a-InGaZnO₄ model prepared by cooling at 3 K/ps, In atom (bonded to 4 O; 3.80 Å from the defect) at an O vacancy (charge +2; the missing O was bonded to 2 In, 1 Ga and 1 Zn; nearest metals Zn at 2.0 Å, In at 2.4 Å, Ga at 2.6 Å, In at 2.8 Å and Zn at 3.2 Å) by r2SCAN (remark: not checked against measurements; a learned potential made the glass; without the cell's charged background, about 0.2 eV higher per unit of positive charge; with the core hole its sign may differ) → ΔE_B(In 1s, initial state) with respect to the pristine-film In average 0.97 eV, initial-state indium 1s core-electron binding energy minus that of the same atom without the defect 0.18 eV